Simulation summary

When HfZr2O in C2 (P = 6 GPa) is calculated with DFT-r2SCAN, the calculated electronic band gap is 0.0 eV.

We ran DFT-PBEsol on Ag2ZnSiSSe3 in Cm (under biaxial strain of +2.4% in the (001) plane) and found that its calculated electronic band gap is 0.6 eV.

We ran DFT-PBEsol on HfZrSe10 in Amm2 (ε_biax = -3.6% in the (001) plane, all other strains zero) and found that its calculated electronic band gap is 0.0 eV.

When Ni3CuAl3 in R3m is calculated with SevenNet-0 (machine-learned potential), the E_form is -0.1 eV/atom.

When Y2ZnIn in Fm-3m is calculated with DFT-r2SCAN, the E_form is -0.5 eV/atom.

We ran rVV10 on CdMnSi in P4/nmm (remark: not the ground state) and found that its net magnetization is 0.6 μ_B/atom.

We ran DFT-HSE06 on RuI3 in C2/m and found that its largest on-site spin moment is 0.842 μB.

We ran r²SCAN+SOC on Sc6Bi2SbTe3 in C2/m and found that its volume is 26 Å^3/atom.

When NaYSSe in R3m (+4.5% shear, axes [0001] and [1-100]) is calculated with MGGAC, the strong-absorption onset (α = 10 μm⁻¹) is 3.743 eV, the reflectance at 589 nm is 15.67 %, the refractive index at a wavelength of 589 nm is 2.310, the Im(ñ) at 589 nm is 0.000, the refractive index at a wavelength of 193 nm is 2.628 and the Im(ñ) at 193 nm is 1.203.

We ran optB88-vdW on La2CrRu3P4 in P-4m2 (remark: doubtful) and found that its density of states within about 0.2 eV of the Fermi energy is 0.652 states/eV per atom.

When KNaSrCaCl6 in R3 is calculated with DFT-PBEsol, the calculated electronic band gap is 5.4 eV.

We ran DFT-r2SCAN on Ti3NbCoAl5 in P4mm (uniaxial strain ε = -3% along [001]) and found that its density of states within about 0.2 eV of the Fermi energy is 0.739 states/eV per atom.